Calculated properties

TiN (Fm-3m), in uniaxial strain normal to (111), lateral lattice held / r2SCAN (remark: past the first instability in r2SCAN) / Ti-N bond length (most elongated bond of this type) under a tensile strain of 12% 2.204 Å